DFT results

The neutral C vacancy (VC) (site 1 of 6) in TiNb2Ta3C6 (space group P1) (24 atoms per supercell) was studied in DFT-r2SCAN, where its mean outward shift of the defect site's first shell of neighbours equals 0.040 Å and its largest shift of a host atom equals 0.052 Å.
Within r2SCAN+rVV10, the neutral Te vacancy (VTe) (site 2 of 2) in W2NbS4Te2 (space group P1) (36 atoms per supercell) is found to have a mean outward shift of the defect site's first shell of neighbours of -0.117 Å and a largest shift of a host atom of 0.251 Å.
The neutral Tl vacancy (VTl) (4-fold site) in TlK (space group Cmce) (24 atoms per supercell) was studied in DFT-r2SCAN (remark: doubtful: a label or description may not fit the structure that was computed), where its mean outward shift of the defect site's first shell of neighbours equals -0.562 Å and its largest shift of a host atom equals 1.777 Å.
Within DFT-r2SCAN, the neutral Hg vacancy (VHg) in HgPd5Se (space group P4/mmm) (28 atoms per supercell) is found to have a mean outward shift of the defect site's first shell of neighbours of -0.051 Å and a largest shift of a host atom of 0.058 Å.
Neutral P on the Ga site (PGa) (next to 2 P and 2 Sb) in ordered GaP0.625Sb0.375 (space group R3) (32 atoms per supercell) was studied in DFT-r2SCAN, where its mean outward shift of the defect site's first shell of neighbours equals -0.048 Å and its largest shift of a host atom equals 0.376 Å.
Within DFT-r2SCAN, the neutral Zn vacancy (VZn) (site 3 of 3) in Zn3CdS3Se (space group Pmm2) (32 atoms per supercell) is found to have a mean outward shift of the defect site's first shell of neighbours of 0.013 Å and a largest shift of a host atom of 0.071 Å.
Neutral Nb on the Mo site (NbMo) (site 1 of 3) in Al4Mo11Nb (space group I-42m) (32 atoms per supercell) was studied in DFT-r2SCAN, where its mean outward shift of the defect site's first shell of neighbours equals 0.012 Å and its largest shift of a host atom equals 0.018 Å.
Neutral Ga on the Y site (GaY) in GaScY2N4 (space group C2/m) (32 atoms per supercell) was studied in DFT-r2SCAN, where its mean outward shift of the defect site's first shell of neighbours equals -0.120 Å and its largest shift of a host atom equals 0.404 Å.
Within r2SCAN+rVV10, the neutral Pb vacancy (VPb) in HPbSeBr (space group C2/m) (24 atoms per supercell) is found to have a mean outward shift of the defect site's first shell of neighbours of 0.464 Å and a largest shift of a host atom of 2.202 Å.
Within DFT-PBEsol, neutral Cu on the Mn site (CuMn) in MnCu3LiS4 (space group P-43m) (36 atoms per supercell) is found to have a mean outward shift of the defect site's first shell of neighbours of 0.128 Å and a largest shift of a host atom of 0.128 Å.
Within DFT-r2SCAN, the neutral C vacancy (VC) (site 2 of 3) in ordered Zr0.25Ti1.75C (space group Pm) (36 atoms per supercell) is found to have a mean outward shift of the defect site's first shell of neighbours of 0.035 Å and a largest shift of a host atom of 0.066 Å.
The neutral In vacancy (VIn) (site 3 of 5) in GaIn5P5As (space group P3m1) (48 atoms per supercell) was studied in DFT-r2SCAN, where its mean outward shift of the defect site's first shell of neighbours equals -0.228 Å and its largest shift of a host atom equals 0.407 Å.
The neutral Sb vacancy (VSb) in SnCuSb (space group P3m1) (27 atoms per supercell) was studied in DFT-r2SCAN, where its mean outward shift of the defect site's first shell of neighbours equals 0.029 Å and its largest shift of a host atom equals 0.162 Å.
A neutral Si-on-C antisite (site 3 of 5) in Sn4Si4C5Ge3 (space group P1) (32-atom cell) was studied in DFT-PBEsol, where its mean outward shift of the defect site's first shell of neighbours equals 0.022 Å and its largest shift of a host atom equals 0.614 Å.
The neutral Nb vacancy (Vac_Nb) (next to 4 Nb and 4 V) in VNb3 (space group Fm-3m) (32 atoms per supercell) was studied in DFT-r2SCAN, where its mean outward shift of the defect site's first shell of neighbours equals -0.175 Å and its largest shift of a host atom equals 0.319 Å.
The neutral Ca vacancy (VCa) in RhMg2Ca (space group Cmcm) (32 atoms per supercell) was studied in DFT-r2SCAN, where its mean outward shift of the defect site's first shell of neighbours equals -0.026 Å and its largest shift of a host atom equals 0.303 Å.